Calculated properties

Q: What does r2SCAN+rVV10 on r2SCAN geometries give for germanium interstitial in amorphous Si2N2O (averaged over the lowest-energy site in each cell) (remark: not checked against measurements; a learned potential made the glass; the guest binds to a flaw of the glass in some cells)?
A: The transition level above valence band (+2/0) is 1.00 eV.

Task: estimate the HSE06 hybrid DFT result for beryllium replacing titanium in rhombohedral BaTiO3 (remark: the host's gap is unsure).
Answer: transition level above valence band (+2/+1) 1.04 eV and transition level below conduction band (+2/+1) 3.12 eV

Q: What does DD-RSH-CAM give for rhenium replacing cadmium in ordered Mg0.75Cd0.25Te (P-43m, #215) (chemically ordered alloy) (remark: spin-orbit coupling matters here, and is left out; less sure for a partly filled d or f shell)?
A: The transition level above valence band (+2/+1) is 0.41 eV, the transition level below conduction band (+2/+1) is 2.94 eV, the transition level above valence band (+1/0) is 0.96 eV and the transition level below conduction band (+1/0) is 2.40 eV.

Q: What does r2SCAN meta-GGA give for nitrogen replacing oxygen neighboring aluminum replacing lanthanum in A-type La2O3 (ground-state configuration in each charge state) (remark: not checked against measurements)?
A: The transition level above valence band (+2/-1) is 1.51 eV, the pressure coefficient of the transition level's height above the valence band (+2/-1) is -5 meV/GPa and the pressure coefficient of the transition level's depth below the conduction band (+2/-1) is 7 meV/GPa.